Q: What does HSE give for Na4HgP2 (R-3m)?
A: The net moment is 0.00 μB per atom.

Task: estimate the r2SCAN+rVV10 result for NbI3Br2 (P-1, No. 2).
Answer: net moment 0.00 μB per atom

Q: What does r²SCAN give for Li2Fe3Ni9AlP6 (P-6, No. 174)?
A: The net moment is 0.32 μB per atom.

Task: estimate the r2SCAN+rVV10 result for Ta3SI7 (Cm).
Answer: net moment 0.00 μB per atom

Q: What does r²SCAN give for the thallium manganese chromium selenide TlMnCrSe3 (Cmcm, No. 63)?
A: The net moment is 0.00 μB per atom.

Q: What does HSEsol give for the cesium thallium selenide CsTlSe2 (I-4m2, No. 119)?
A: The net moment is 0.00 μB per atom.

Task: estimate the r2SCAN+U result for the praseodymium cobalt oxide PrCoO3 (R-3c, No. 167) (remark: 4f moments left out).
Answer: net moment 0.00 μB per atom

Q: What does r²SCAN give for CuNbS2 (P63mc)?
A: The net moment is 0.00 μB per atom.